Formula & Space group & Case & Functional & Result \\
\hline
Mg4NiPt3 & I4/mmm & (101) surface, ending in Ni over Mg and, on the other side, ending in Mg over Pt, Mg, Pt, Mg and Pt & r2SCAN & averaged surface energy E_surf 1.52 J m-2; average isotropic surface stress (positive = tensile) 1.3 N/m \\
SnxMo1−xS2 (x = 0.857) & #164 & random-alloy phase & r2SCAN+rVV10 & average sphere-integrated spin moment magnitude per Mo atom 0.53 Bohr magnetons \\